crystal	system	method	shortest C-Zr bond length between adsorbate and surface [Å]	length of the shortest N-H···O H-bond, measured from the adsorbate H atom to the acceptor [Å]	largest change in nitrogen-hydrogen bond length on adsorption [Å]	largest-magnitude change in C-C bond length on adsorption (signed) [Å]
pyrrole adsorbed on hydroxylated monoclinic ZrO2(-111), with 4.5 bridging OH per nm²	coverage 0.75 per nm², intact	r²SCAN+rVV10	2.88	1.85	0.022	0.010